Calculated properties

formula & space group & system & theory & remark & result \\
\hline
Si(100)-(2×1):OH,H (one pair per dimer, OH confined to one side of the dimer row) & - & reaction O-H* + MoO2Cl2 → O-MoO2Cl* + HCl at a full inhibitor layer of (dimethylamino)trimethylsilane (bound by SiMe3(NMe2) + H* → SiC3H9* + C2H7N; 3.4 per nm²), less one molecule per cell,, 1.18 nm² cell & rev-vdW-DF2//r2SCAN+rVV10 & not checked against measurements & ΔE, separated reactants → separated products -0.31 eV \\
amorphous In-Ga-Zn-O (In:Ga:Zn = 1:3:2) & - & O atom (bonded to 1 In and 2 Ga; 3.92 Å from the defect) at an O vacancy holding one H (charge +1; as H on metal; the missing O was bonded to 1 Ga and 3 Zn; nearest metals Ga at 1.7 Å, Zn at 2.1 Å, Zn at 2.1 Å, Zn at 2.3 Å and Ga at 3.0 Å) & HSE06 on r2SCAN geometries & such values missed their lab check; a learned potential made the glass & ¹⁷O quadrupole coupling constant (C_Q) 5.81 MHz \\
aqueous equilibrium [TeO(OH)5]⁻ + C6H6O2 ⇌ [TeO(C6H4O2)(OH)3]⁻ + 2 H2O & - & ligand, in any protonation state: catecholate & ωB97M-V/C-PCM//B3LYP-D4 with no outer waters & not checked against measurements, and ωB97M-V/SMD's mean absolute error on binding constants is 8.1 log units & log K at 25 °C 6.0 \\
a-SiN:H ([H] = 20 at.%, cell composition Si$_{44}$N$_{62}$H$_{26}$) & - & one Xe atom, at one cell's lowest site, centred 2.87 Å from the nearest atom of the undisturbed glass, closest contact Xe to H 2.88 Å & r2SCAN+rVV10 & not checked against measurements; the glass is a bond-switching model & insertion energy (from the gas phase, negative when bound) -0.49 eV; zero-point energy correction to the solution energy 0.01 eV \\
electron-induced dipolar dissociation of gaseous H$_2$S into H⁻ and SH⁺ & - & - & CCSD(T)//ωB97X-D3(BJ) & not checked against measurements & thermochemical threshold at 0 K 13.47 eV \\
gaseous N2⁺ & - & doublet, cation of: nitrogen & ωB97X-D3(BJ) & - & Hirshfeld charge on each N atom 0.50 e; Hirshfeld N$_α$ − N$_β$ for each N atom 0.50 \\
clean α-Al$_2$O$_3$(0001) surface & - & etch step (*Br)2(*O)3AlBr → the surface without it + AlBr3(g) (AlBr3 leaving; once the site has reacted with 3 HBr), 1.37 nm² cell & r2SCAN+rVV10 & the saddle covers only part of the step & zero-point correction to the activation barrier -0.01 eV \\
reaction Hdmpd* → dmpd* + H* on Ru(10-15) & - & Hdmpd: 2,4-dimethyl-1,3-pentadiene, dmpd: 2,4-dimethylpentadienyl & RPBE//rev-vdW-DF2 & not checked against measurements & reaction energy relative to isolated adsorbed species, without coadsorbate interactions -0.43 eV \\
Ir_4 cluster on α-cristobalite SiO$_2$(101) (2.4 OSiMe3/nm², 2.4 OH/nm²) & - & lowest heaped or upright form & r2SCAN+rVV10 & may include a change of the surface itself; an atom lies within the surface & r$_{min}$(Ir-Ir) within the cluster 2.45 Å; d$_{min}$(H_surf) 1.84 Å; total Bader charge of the cluster -0.06 e; sum of the Hirshfeld spin moments of the cluster atoms 0.1 μ_B; E$_{adh}$, frozen free-cluster reference (positive = bound) 3.32 eV \\
indium gallium oxide (amorphous, 1 In per 2 Ga) & - & Ga atom (neighbours O at 1.88, 1.90, 1.94, 1.97 and 2.19 Å; nearest metal In at 3.12 Å; 3.05 Å from the defect) at an O vacancy holding two H (charge +1; as two H on metals; the missing O was bonded to 1 In and 2 Ga; nearest metals Ga at 1.8 Å, In at 2.4 Å, In at 3.1 Å, Ga at 3.3 Å and Ga at 3.4 Å) & LAK on r2SCAN geometries & a learned potential made the glass; this form is never the stable one in HSE06 & s-channel spin population in the atom's projector augmented-wave sphere -0.002 electrons; n$_p$↑ − n$_p$↓ within the atomic PAW sphere -0.002 electrons; l = 2 spin population in the atom's PAW augmentation sphere 0.002 electrons \\
alpha-AlF$_3$ & #167 & interstitial Ni atom (Ni$_{\mathrm{i}}$) & DD-RSH-CAM & - & nearest-neighbour Ni–F distance, charge state +2 2.03 Å; nearest-neighbour Ni–F distance, charge state +1 2.11 Å; nearest-neighbour Ni–F distance, charge state -1 1.82 Å; nearest-neighbour Ni–F distance, charge state -2 1.95 Å \\
a free-standing (110) film of 4 cation layers cut from rutile (P42/mnm) TiO2 & - & in-plane lattice relaxed, with areas as cut, bare & r2SCAN+rVV10 & not checked against measurements & mean metal–ligand bond distance ⟨d⟩ in metal layer 1 numbered from the surface and averaged over the two faces 1.911 Å; mean metal–ligand bond distance ⟨d⟩ in metal layer 2 numbered from the surface and averaged over the two faces 1.932 Å \\
*SiH$_2$Cl → *SiH$_2$ + *Cl on the Ni/Si-terminated NiSi(111) facet & - & - & r2SCAN+rVV10//rev-vdW-DF2 & the same calculation in rev-vdW-DF2 missed its lab check & forward activation barrier from the adsorbed reactant 0.36 eV \\
gaseous SiCl3(NiPr2) & - & name: trichloro(diisopropylamino)silane & ωB97X-D3(BJ) & - & largest angle subtended at Si by Cl and N 114 ° \\
cubic SiC (3C, F-43m) with 3.7% of the silicon atoms replaced by arsenic (1.8×10²¹ cm⁻³) & - & periodic array of neutral dopants, at the undoped r2SCAN lattice, no spin-orbit coupling & HSE06 on r2SCAN geometries & not checked against measurements & ε$_F$ − ε$_c$ 0.736 eV \\
bulk ZrF4 & C2/c & etch reaction ZrF4(s) + 2 PMe3(g) → ZrF4(PMe3)2(g) & RPBE//r2SCAN+rVV10 & only r2SCAN+rVV10 has a lab check's verdict & overall energy of reaction per atom etched -0.28 eV \\
Zn at the Σ3 (112)[1-10] symmetric tilt grain boundary in bcc Mo & - & one solute atom per 0.73 nm² & RPBE & only its sign in r2SCAN was checked against measurements & change in ideal work of separation per segregant atom, Rice-Wang thermodynamic model, segregant at its most favourable site on either fracture surface (negative if embrittling) -1.02 eV \\
an isolated pair of neutral Ge and Cd atoms & - & lowest electronic state found & scalar-relativistic r2SCAN & - & energy of the HOMO with the atoms 0.8 Å apart -7.01 eV; energy of the HOMO with the atoms 0.9 Å apart -6.21 eV; energy of the HOMO with the atoms 1 Å apart -5.31 eV; energy of the HOMO with the atoms 1.1 Å apart -5.27 eV; energy of the HOMO with the atoms 1.2 Å apart -5.47 eV; energy of the HOMO with the atoms 1.3 Å apart -5.62 eV \\
amorphous In-Ga-Zn-O (In:Ga:Zn = 4:2:3) & - & O atom (bonded to 1 In and 2 Ga; 3.93 Å from the defect) at an O vacancy holding two H (charge 0; as two H on metals; the missing O was bonded to 3 In; nearest metals In at 1.9 Å, In at 2.2 Å, In at 2.3 Å, Zn at 2.9 Å and Zn at 3.2 Å) & HSE06 on r2SCAN geometries & such values missed their lab check; a learned potential made the glass & ¹⁷O quadrupole coupling constant (C_Q) 5.59 MHz \\
clean RuAl(110) & - & surface Ru atom (bonded to 6 Al and 4 Ru, and to C of the adsorbate; 0.1 Å above the adsorbate-free surface's top heavy atom; one of 2 alike) beside intact adsorbed RuCp2, coverage 1.00 per nm² & r2SCAN+rVV10 & at best metastable, as a reacted form is lower & min. Ru-Al bond distance 2.58 Å; maximum Ru–Al bond length 2.64 Å; smallest bond length d(Ru–Ru) 2.91 Å; upper end of the Ru–Ru bond-length range 3.04 Å; surface–adsorbate Ru–C bond length 2.46 Å \\
CH$_2$NH$_2$* → CH$_2$* + NH$_2$* reaction on nickel-terminated δ-Ni$_2$Si(100) (axes b < a < c) & - & - & rev-vdW-DF2 & - & d$_{TS}$(C-N), breaking bond 2.14 Å; modulus of the imaginary harmonic frequency of the transition structure on a rigid slab 273 cm^-1; net charge on the adsorbate at the saddle point (Bader partitioning) -0.77 e; zero-point energy correction to the forward activation energy -0.12 eV \\
HF attack on a Si(OSiH$_3$)F$_2$-OSiH$_3$ cluster representing SiO$_2$ with Si–O bond rupture in aqueous medium & - & no further explicit waters, etchant at 1 mol/L, associative path & PBE0-D3(BJ)/SMD//B3LYP-D4 & this method missed its lab check; the change with temperature is unreliable & lg(k/s⁻¹) per bond from Eyring theory at 80 °C and c(etchant) = 1 mol/L -4.4 \\
Ga and Lu co-doped wurtzite AlN (8.33% and 8.33% of cation sites, respectively) & - & stress-free, one quasi-random Al40Ga4Lu4N48 cell, single domain & LDA & the same calculation in r2SCAN+rVV10 missed its lab check & 33 component of the piezoelectric strain tensor d 7.3 pm/V; 31 component of the piezoelectric strain tensor d -3.0 pm/V; 15 component of the piezoelectric strain tensor d -3.6 pm/V; effective d33,f of a film clamped by its substrate, along c 5.08 pm/V \\
N dopant at the O site of amorphous Ga-Zn-O with cation ratio Ga:Zn = 2:1 & - & at an O site originally bonded to Ga at 1.84 Å, Ga at 1.88 Å, Zn at 1.96 Å & HISS & a learned potential made the glass; not checked against measurements, and a related check on crystals missed; a single hole may be bound too weakly; one site in one model & correlation energy U including structural relaxation 0.03 eV \\
Ag on Se's site in free-standing monolayer 2H-WSe2 & - & - & r2SCAN+rVV10 & such values missed their lab check & (+/0) donor level above the valence band 0.56 eV; (+/0) donor level below the conduction band 1.15 eV; (+1/0) charge transition level relative to the vacuum level -4.79 eV; (0/-) acceptor level above the valence band 1.52 eV; (0/-) acceptor level below the conduction band 0.18 eV; (0/-1) charge transition level relative to the vacuum level -3.82 eV \\
amorphous In-Ga-Zn oxide (In:Ga:Zn = 1:4:1) & - & O atom (neighbours Zn at 1.94 Å (which has 4 O), In at 2.04 Å (5 O), In at 2.11 Å (6 O); 2.64 Å from the defect) at interstitial H (charge -1; as H on metal; nearest metals Ga at 1.6 Å, Ga at 2.9 Å, Ga at 3.1 Å, In at 3.2 Å and In at 3.2 Å) & LAK on r2SCAN geometries & such values missed their lab check; a learned potential made the glass; usually not the lowest form at this charge; includes a lasting rearrangement of the glass & ¹⁷O quadrupole coupling constant (C_Q) 4.93 MHz; EFG tensor asymmetry 0.21 \\
atomic N adsorbed on Co/Si-terminated CoSi(100) precovered with 15.4 Si per nm² & - & 1.17 nm² cell & optB88-vdW//rev-vdW-DF2 & the same calculation in rev-vdW-DF2 missed its lab check on clean surfaces; the surface itself rearranges & formation energy with NH$_3$(g) and H$_2$(g) as reference states -0.66 eV; weakening of adsorption relative to the clean surface (positive if weaker) -1.35 eV \\
isolated neutral Cs atom & - & lowest spin-unrestricted state found & scalar-relativistic r2SCAN & - & net number of unpaired spins 1; highest occupied orbital energy -2.32 eV \\
amorphous In-Ga-Zn oxide (In:Ga:Zn = 3:1:1) & - & O atom (neighbours Ga at 1.87 Å (which has 5 O), In at 2.18 Å (5 O), In at 2.25 Å (6 O), In at 2.30 Å (5 O)), defect-free, quenched sample 3, 1 eV broadening, energy scale calibrated to ZnO's measured peak & LAK with a full core hole on r2SCAN geometries & not checked against measurements; a learned potential made the glass & O K-edge σ$_{abs}$ at peak 1 of 3 1.12 Mb; X-ray absorption cross-section σ at the 2nd of 3 O K-edge peaks 0.90 Mb; O K-edge XANES intensity at the top of peak 3 of 3 (as a cross section) 0.35 Mb \\
an O vacancy near the interface of HfO2/SiO2 on Si(110) & - & 1.9 Å into the amorphous SiO2 from interface 1, the upper (110) face of Si against SiO2, total charge 0, reaction: Si-Si + H2 → Si-H + H-Si & r²SCAN & one path at one site in one model; not checked against measurements & forward reaction barrier 1.72 eV; barrier height for the reverse reaction 2.23 eV; E$_{FS}$ − E$_{IS}$ -0.51 eV \\
NbBr$_3$(a) → NbBr$_2$(a) + Br(a) on the Si-terminated (10$\bar{1}$2) face of NbSi$_2$ & - & - & harmonic transition-state theory on optB88-vdW//rev-vdW-DF2 & the same calculation in rev-vdW-DF2 missed its lab check on barriers; the surface itself rearranges & log10(k$_f$/s⁻¹) at 200 °C 8.8; log10(k$_f$/s⁻¹) at 300 °C 9.5; log10(k$_f$/s⁻¹) at 400 °C 10.0; log10 k$_b$ (s⁻¹ per site, unit coverages) at 300 °C 9.0 \\
B-Nb2O5 & C2/c & interstitial P & r²SCAN & the spin is unsure; a lower state may be missing; this charge state isn't settled & m$_{loc}$(P), q = +4, PAW-sphere projection 0.02 μ_B \\